Computed values

Crystal & Space group & Method & Result \\
\hline
C8H2Ag5N5O9 & P-1 & r²SCAN+rVV10 & nearest neighbours (Ag–N) 2.22 Å \\
CaLa6Co2 intermetallic & Immm & r2SCAN & nearest neighbours (La–Co) 2.39 Å; nearest neighbours (Ca–Co) 3.07 Å; nearest neighbours (Ca–La) 3.34 Å \\
Nb2Ni intermetallic & I4/mcm & r2SCAN & nearest neighbours (Ni–Ni) 2.43 Å; nearest neighbours (Nb–Ni) 2.63 Å \\
Ca2Pt3CuSn4 & P-4m2 & r2SCAN & nearest neighbours (Pt–Sn) 2.61 Å; nearest neighbours (Cu–Sn) 2.64 Å; nearest neighbours (Ca–Sn) 3.43 Å \\
ordered RaTe0.5S0.5 & R-3m & r²SCAN+rVV10 & nearest neighbours (Ra–S) 3.34 Å; nearest neighbours (Ra–Te) 3.56 Å \\
Rb2HgBr3Cl & Immm & r²SCAN+rVV10 & nearest neighbours (Hg–Cl) 2.67 Å; nearest neighbours (Hg–Br) 2.74 Å; nearest neighbours (Rb–Br) 3.38 Å \\
radium lutetium niobium oxide (Ra2LuNbO6) & Fm-3m & r2SCAN & nearest neighbours (Nb–O) 2.01 Å; nearest neighbours (Lu–O) 2.22 Å; nearest neighbours (Ra–O) 3.00 Å \\
C6H6CoN8O4 & C2/c & r²SCAN+rVV10 & nearest neighbours (C–H) 1.08 Å; nearest neighbours (C–O) 1.25 Å; nearest neighbours (N–N) 1.29 Å; nearest neighbours (C–N) 1.32 Å; nearest neighbours (Co–O) 2.05 Å \\